{"compound": "SiHCl adsorbed on Co/Si-terminated CoSi(100)", "method": "rev-vdW-DF2", "net Bader charge on the adsorbate [e]": 0.02, "work function change on adsorption (one adsorbate per 1.17 nm²) [eV]": 0.07, "highest harmonic wavenumber of the adsorbate [cm-1]": 2078}
{"compound": "Pt(MeCp)Me3 adsorbed on Si(110), with one H on each top Si atom", "system": "coverage 0.80 per nm², intact", "method": "r2SCAN+rVV10", "net Bader charge on the adsorbate [e]": -0.02, "vacuum level shift on adsorption [eV]": -0.09}
{"compound": "hexafluoroacetylacetone (enol) adsorbed on Ru(0001), with a quarter layer of O in hcp hollows (2×2)", "system": "0.99 intact molecules per nm²", "method": "r2SCAN+rVV10", "net Bader charge on the adsorbate [e]": -0.68, "work function change on adsorption [eV]": 0.11}
{"compound": "Ti(cyclo[CCHCHCHCHCH])(C6H6) adsorbed on N/Ti-terminated TiN(100)", "method": "rev-vdW-DF2", "net Bader charge on the adsorbate [e]": -0.13, "work function change on adsorption (one adsorbate per 1.34 nm²) [eV]": 0.09, "highest harmonic wavenumber of the adsorbate [cm-1]": 3117}
{"compound": "CH3NC adsorbed on Al-terminated γ-TiAl(110)", "method": "rev-vdW-DF2", "net Bader charge on the adsorbate [e]": -2.02, "work function change on adsorption (one adsorbate per 1.37 nm²) [eV]": -0.31, "highest harmonic wavenumber of the adsorbate [cm-1]": 2990}
{"compound": "CH3CCHC(CH2)O adsorbed on θ-CuAl2(001) with Al termination", "method": "rev-vdW-DF2", "net Bader charge on the adsorbate [e]": -2.99, "work function change on adsorption (one adsorbate per 1.46 nm²) [eV]": -0.14, "highest harmonic wavenumber of the adsorbate [cm-1]": 3064}
{"compound": "NMe3 adsorbed on hydroxylated α-Al2O3(0001), with 15.3 bridging OH per nm²", "system": "0.73 intact molecules per nm²", "method": "r2SCAN+rVV10", "net Bader charge on the adsorbate [e]": 0.04, "vacuum level shift on adsorption [eV]": -0.24}
{"compound": "cyclo[CH(SiI)CHCHCHCH] adsorbate on tetragonal WSi2(112) with Si termination", "method": "rev-vdW-DF2", "net Bader charge on the adsorbate [e]": -2.30, "work function change on adsorption (one adsorbate per 1.24 nm²) [eV]": -0.20, "highest harmonic wavenumber of the adsorbate [cm-1]": 2974}
{"compound": "CH3C(O)NC on Ir(111)", "method": "rev-vdW-DF2", "net Bader charge on the adsorbate [e]": -0.57, "work function change on adsorption (one adsorbate per 1.03 nm²) [eV]": -0.58, "highest harmonic wavenumber of the adsorbate [cm-1]": 3073}
{"compound": "Ni(CH3CH(CH2)CH3)(tmeda)Cl adsorbed on Al/Ni-terminated NiAl(110)", "system": "tmeda: tetramethylethylenediamine", "method": "rev-vdW-DF2", "net Bader charge on the adsorbate [e]": -0.09, "work function change on adsorption (one adsorbate per 1.64 nm²) [eV]": -1.51, "highest harmonic wavenumber of the adsorbate [cm-1]": 3063}
{"compound": "XeF2 adsorbed on hydroxylated monoclinic HfO2(-111), with 2.3 terminal OH, 2.3 bridging OH and 2.3 H2O per nm²", "system": "coverage 0.76 per nm², intact", "method": "r2SCAN+rVV10", "remark": "at best metastable, as a reacted form is lower in r2SCAN+rVV10", "net Bader charge on the adsorbate [e]": -0.03, "vacuum level shift on adsorption [eV]": 0.01}
{"compound": "CHF3 adsorbed on the hydroxylated anatase TiO2 (001) surface (4.7 terminal OH nm⁻²)", "system": "0.78 intact molecules per nm²", "method": "r2SCAN+rVV10", "remark": "the real surface's reconstruction is left out", "net Bader charge on the adsorbate [e]": -0.02, "vacuum level shift on adsorption [eV]": 0.17}
{"compound": "HfBr4 on clean β-Mo2N(001)", "system": "0.69 intact molecules per nm²", "method": "r2SCAN+rVV10", "remark": "the surface is metastable, as it has a lower form", "net Bader charge on the adsorbate [e]": -0.69, "work function change on adsorption [eV]": 0.26}
{"compound": "PH on Ru/Si-terminated RuSi(110) (CsCl prototype)", "method": "rev-vdW-DF2", "net Bader charge on the adsorbate [e]": -0.54, "work function change on adsorption (one adsorbate per 0.97 nm²) [eV]": -0.05, "highest harmonic wavenumber of the adsorbate [cm-1]": 1427}
{"compound": "RuO4 on clean Mo(110)", "system": "0.89 intact molecules per nm²", "method": "r2SCAN+rVV10", "remark": "partly dissociated, with a bond stretched by over 18%; at best metastable, as a reacted form is lower in r2SCAN+rVV10", "net Bader charge on the adsorbate [e]": -2.58, "work function change on adsorption [eV]": 0.23}
{"compound": "SiH2Cl adsorbed on Si-terminated tetragonal MoSi2(112) precovered with 19.4 Mo per nm²", "system": "1.24 nm² cell", "method": "rev-vdW-DF2", "remark": "an adsorbed state may be short-lived", "net Bader charge on the adsorbate [e]": -0.64, "work function change on adsorption [eV]": 0.46, "highest harmonic wavenumber of the adsorbate [cm-1]": 1404}